Computed values

orthorhombic ordered GeS<sub>0.5</sub>Te<sub>0.5</sub> (space group Pmc2<sub>1</sub>); MACE-MPA-0 (machine-learned potential) (remark: doubtful: it relaxed to a cell whose proportions differ from the given one's by over 8%); volume: 31.7 Å³/atom
orthorhombic Ga<sub>2</sub>Al<sub>2</sub>B<sub>3</sub>N<sub>7</sub> (space group Imm2); DFT (PBEsol); volume: 8.5 Å³/atom
tetragonal MoZrTi<sub>2</sub>O<sub>8</sub> (space group P422); DFT (PBEsol); volume: 10.0 Å³/atom
tetragonal V<sub>8</sub>Cd (space group I4/mmm); DFT (PBEsol); volume: 13.7 Å³/atom